Simulation summary

Formula, Case, Method, Remark, Piezoelectric constant e33 [C/m²], Piezoelectric constant e31 [C/m²], Piezoelectric constant e15 [C/m²], "Piezoelectric constant e31,f of a clamped film [C/m²]"
Sc-doped wurtzite GaN with Sc on 25% of cation sites, "(0001) film at -3% biaxial strain, one quasi-random Ga36Sc12N48 cell, single domain", DFT (r2SCAN), not checked against measurements, 0.66, -0.66, -0.44, -0.91